Computed values

DFT-r2SCAN run on O vacancy with added F near the amorphous Al2O3/amorphous InGaZn4O7 interface, 6.4 Å from interface 1 on the amorphous InGaZn4O7 side (remark: one site in one model; not checked against measurements) finished: binding energy of F relative to interstitial F at 7.0 Å into the amorphous InGaZn4O7, positive for bound, EF at the a-InGaZn4O7 CBM = 1.19 eV